[rev-vdW-DF2//r²SCAN+rVV10] surface-fluorinated monoclinic HfO2(-111) (F coverage: 18.3 atoms/nm²), reaction Hf* + 4 F* + THF(g) → Hf vacancy + HfF4(THF)(g) at a top Hf atom (originally bonded to 6 F; already out on the surface, 6.3 Å from its lattice site), with surface reconstruction, 1.31 nm² surface cell (remark: not checked against measurements; the surface has many rebuilt forms, and lower ones may exist; the surface is metastable, as it has a lower form): overall reaction energy, normalized per atom removed = 1.09 eV
[transition-state theory on r²SCAN+rVV10] β-Si3N4(0001) surface with 6.0 NH2/nm² and 6.0 NH/nm², reaction N-Si(SiCl3)(NH2)2* + NH3 → N-Si(NH2)3* + SiHCl3 (co-reactant's ligand exchange; following N-H* + Si2Cl6 → N-Si(SiCl3)Cl2* + HCl and then N-Si(SiCl3)Cl2* + NH3 → N-Si(SiCl3)Cl(NH2)* + HCl and then N-Si(SiCl3)Cl(NH2)* + NH3 → N-Si(SiCl3)(NH2)2* + HCl; the grafted Si is bonded to one NH of the surface; SiCl3 = trichlorosilyl), 1.50 nm² supercell (remark: this method missed its lab check on barriers): log10 of the rate constant (s⁻¹) for reaction from the adsorbed state at 300 °C = 4.8, log10 of the rate constant (s⁻¹) for reaction from the adsorbed state at 400 °C = 5.6
[DFT-r2SCAN] amorphous In-Ga-O with In:Ga = 3:1, In atom (bonded to 5 O; 4.00 Å from the defect) at an O vacancy holding two H (charge +2; as one H on metal and a hydroxyl; the missing O was bonded to 3 In and 1 Ga; nearest metals In at 2.1 Å, Ga at 2.2 Å, In at 2.2 Å, In at 2.5 Å and In at 3.4 Å) (remark: such values missed their lab check, which had only other elements; a learned potential made the glass): C_Q (e²qQ/h) of ¹¹⁵In = 294 MHz, EFG asymmetry parameter η = 0.32
[DD-PBE0 on HSE06 geometries] C [Fd-3m], Rh on C's site, charge 0, spin 1/2, about C3v symmetry, nucleus: C with 3 C at 1.48 to 1.52 Å and 1 Rh at 1.83 Å, 3.09 Å from the atom with the most spin, mean of 3 alike: ¹³C Fermi contact term a = 0.01 MHz, anisotropic ¹³C HFC A_aniso (A∥ = A_iso + 2A_aniso) = 2.92 MHz, site spin magnetisation (Voronoi-cell integration) = 0.029 electrons